crystal, space group, method, electronic DOS in a window of about ±0.2 eV centered on the Fermi energy [states/eV per atom], modulus of rigidity (Hill average) [GPa], E_Hill [GPa], VRH Poisson's ratio, longitudinal acoustic velocity (polycrystalline average) [km s⁻¹], transverse acoustic velocity v_T in polycrystalline form [km s⁻¹]
Ti4PtAg, Cmmm, PBEsol, 0.802, 56.39, 150.6, 0.336, 5.160, 2.567